Calculated properties

* SrCaCr2O8 (space group I-4m2), neutral O vacancy (site 2 of 2), 36-atom cell, from the pure elements: HSE06 formation energy 2.87 eV
* rhombohedral Cd5Zn2S4Se3 (space group R3m), neutral missing selenium atom (site 1 of 3), pure-element reservoirs, 42-atom supercell: r²SCAN formation energy 2.60 eV
* tetragonal La2RhNiB2N2 (space group P-4m2), neutral missing nickel atom, pure-element reservoirs, 32-atom supercell: HSE06 (remark: doubtful: it includes the strain energy of another functional's geometry) formation energy 2.33 eV
* trigonal Sc-Pt-Sn compound Sc3Pt2Sn3 (space group P31m), neutral antisite scandium on the tin sublattice, pure-element reservoirs, 24-atom supercell: r2SCAN+SOC (remark: doubtful: it includes the strain energy of another functional's geometry) formation energy -0.36 eV
* CsCdN3O6 (space group R3), neutral H interstitial, 33-atom cell, from the pure elements: HSE06 formation energy 0.66 eV
* tetragonal ordered Mg1.5Zn0.5In (space group P4/mmm), neutral antisite magnesium on the indium sublattice, pure-element reservoirs, 24-atom supercell: r²SCAN formation energy 0.09 eV
* tetragonal Pd-Au-Zn compound Pd2AuZn (space group P4/mmm), neutral antisite gold on the zinc sublattice, pure-element reservoirs, 32-atom supercell: BLYP (remark: doubtful: it includes the strain energy of another functional's geometry) formation energy 1.62 eV
* monoclinic Mg-Ir-Zn compound MgIrZn (space group C2/m), neutral antisite zinc on the magnesium sublattice, pure-element reservoirs, 36-atom supercell: r²SCAN formation energy 0.81 eV
* monoclinic Ge2Si3C3 (space group Pm), neutral antisite silicon on the germanium sublattice (site 2 of 2), pure-element reservoirs, 32-atom supercell: rev-vdW-DF2 (remark: doubtful: it includes the strain energy of another functional's geometry) formation energy -0.33 eV
* rhombohedral Sc-Ir-Pt-Zn compound Sc4IrPt2Zn (space group R-3m), neutral missing scandium atom (8-fold site), pure-element reservoirs, 32-atom supercell: PBEsol formation energy 1.84 eV
* hexagonal WMo3Se6Te2 (space group P-6m2), neutral missing selenium atom (site 3 of 3), pure-element reservoirs, 36-atom supercell: OFR2 (remark: doubtful: it includes the strain energy of another functional's geometry) formation energy 3.25 eV
* monoclinic In3Al2NP4 (space group Cm), neutral lithium at an interstitial site, pure-element reservoirs, 30-atom supercell: r²SCAN formation energy -0.01 eV